Simulation summary

| formula | symmetry | method | remark | excess enthalpy over a mechanical mixture of Imm2 Ga2BAs2Sb and Imm2 Ga2AlAs2Sb [meV atom⁻¹] |
|---|---|---|---|---|
| Ga4AlBAs4Sb2 | Cm | rSCAN | doubtful: it includes the strain energy of another functional's geometry | 18.96 |